| formula | symmetry | case | functional | remark | E_seg per Ca atom (bulk → relaxed cleavage surface, negative values weaken cohesion) [eV] | relative change in relaxed work of separation with respect to the pure crystal [%] |
|---|---|---|---|---|---|---|
| Ru | P63/mmc, #194 | cleavage fracture on a (0001) plane decorated with Ca_Ru substitutional defects, 3.95 Ca per nm² or 1 per 4 primitive cells of the plane, neutral cell, cut between atomic planes 2.13 Å apart | r2SCAN+rVV10 on r2SCAN geometries | the same calculation in r2SCAN missed its lab check | -3.70 | -35.8 |